Calculated properties

Formula  Case  Functional  Remark  Result
diffusion of the Al self-interstitial along the coincidence interface of NiAl(110) with Ru(0001)  surface cell ratio 8:15, misorientation 30°, Ru strain ε1 = -0.2%, ε2 = -2.2%  RPBE  the same calculation in r2SCAN missed its lab check; an idealized interface; the defect's lowest form includes an antisite, and might come apart; may depend on the cell's width  Em along [001] 0.59 eV; Em along [1-10] 0.53 eV; lowest-direction migration energy relative to bulk 0.24 eV; migration barrier in the easiest direction minus the bulk's, plus the segregation energy -2.62 eV
S_Zr in free-standing monolayer 1T-ZrS2  -  r2SCAN+rVV10  such values missed their lab check  transition level ε(0/2−) measured from the VBM 1.52 eV; transition level ε(0/2−) measured down from the CBM 0.01 eV; Fermi-level position of the 0/-2 charge-state transition, with the vacuum level as zero -5.28 eV
the gas-phase dissociative electron attachment e⁻ + SiBr → Si + Br⁻  -  CCSD(T)//ωB97X-D3(BJ)  not checked against measurements  0 K thermochemical threshold energy 0.41 eV
HfO2 (polar orthorhombic, No. 29) doped with Sc and Ta on 12.5% and 12.5% of the cation sites respectively  no applied stress, Hf24Sc4Ta4O64 quasirandom supercell (one configuration), homogeneous reversal via polar-spacer layer interchange  r2SCAN meta-GGA  the same calculation in r2SCAN+rVV10 missed its lab check; real films switch at far lower fields  ideal coercive field from the steepest point of the switching energy profile, forward 22.5 MV/cm; intrinsic Ec from the steepest slope of the path (backward) 19.4 MV/cm
an extra N atom in amorphous TaN  in one cell, at the most stable site, with nearby atoms Ta 2.05, Ta 2.07, Ta 2.16, Ta 2.22, Ta 2.34 Å away, without zero-point energy  r2SCAN meta-GGA  not checked against measurements; the glass itself settled at a site, which makes this unsure; a most stable site has a host atom moved to another place, and a lower one may have been missed; a learned potential made the glass  solution energy E_sol at the lowest-energy site (per atom, referenced to N2 gas) -1.78 eV
gas-phase electron-impact dissociative ionization V(SH) + e⁻ → V⁺ + SH + 2e⁻  -  ωB97M-V//ωB97X-D3(BJ)  not checked against measurements  0 K thermochemical threshold energy 9.75 eV
Sn-doped orthorhombic Pbcn Hf0.5Zr0.5O2 with 6.25% of cation sites doped  relaxed lattice parameters and positions (zero stress), one Hf15Zr15Sn2O64 SQS, no configurational averaging  r2SCAN+rVV10  -  average effective coordination number of Sn 5.9; mean bond length at Sn sites 2.065 Å; average effective coordination number of Hf 5.8; mean bond length at Hf sites 2.081 Å; average effective coordination number of Zr 5.8; mean bond length at Zr sites 2.096 Å
amorphous InGaZnO_x (In/Ga/Zn molar ratio 1/2/1)  O atom (bonded to 2 In and 1 Ga; 1.69 Å from the defect) at interstitial H (charge +1; as a hydroxyl; nearest metals Zn at 2.4 Å, Ga at 2.4 Å, In at 2.4 Å, Ga at 2.8 Å and In at 2.8 Å)  LAK on r2SCAN geometries  such values missed their lab check; a learned potential made the glass  C_Q(¹⁷O) 4.28 MHz
otherwise uncovered Si0.5Ge0.5(001)-2×1, commensurate with the silicon lattice at −2.0% strain  reaction H* + H* → H2(g) (recombinative desorption) at neighbouring atoms of two dimers in one row (Si-H and Ge-H), periodic surface cell, 2.36 nm²  transition-state theory on rev-vdW-DF2//r2SCAN+rVV10  r2SCAN+rVV10 missed its lab check on barriers; a higher saddle may lie on the way; one random arrangement of the alloy  log10(k/s⁻¹) at 400 °C 1.1; log10(k/s⁻¹) at 600 °C 4.1; log10(k/s⁻¹) at 800 °C 6.0; log10(k/s⁻¹) at 1000 °C 7.3
bare Ru(0001)  reaction [CH3S]* + HfCp(NMe2)3 → NMe2* + [CH3S]Hf(C5H5)(NMe2)2 (HfCp(NMe2)3 = (cyclopentadienyl)tris(dimethylamido)hafnium) at a full inhibitor layer of methanethiol (bound by MeSH → CH3S* + ½ H2; 6.3 per nm²), 1.57 nm² cell  r2SCAN+rVV10  not checked against measurements; from a constrained structure, not a true saddle  saddle-point energy relative to the isolated reactants 2.41 eV; energy barrier with respect to the adsorbed state 3.11 eV
(0001) LaF3  reaction LaH* + 2 F* → La vacancy + LaHF2(g) at a top La atom (originally bonded to 9 F), 1.33 nm^2 surface supercell  r2SCAN+rVV10  not checked against measurements  desorption energy of the volatile etch product 6.51 eV
amorphous form of InGaZnO4  O atom (bonded to 1 In, 2 Ga and 1 Zn; 2.44 Å from the defect) at interstitial H (charge -1; as a hydroxyl; nearest metals Ga at 2.3 Å, Ga at 2.4 Å, Zn at 2.4 Å, In at 2.6 Å and Zn at 2.7 Å)  r2SCAN meta-GGA  such values missed their lab check; a learned potential made the glass; it may ionize in a larger cell; metals trap two of the electrons, and in HSE06 such forms are almost never as stable as charge +1; includes a lasting rearrangement of the glass  C_Q(¹⁷O) -1.87 MHz; electric field gradient asymmetry parameter 0.32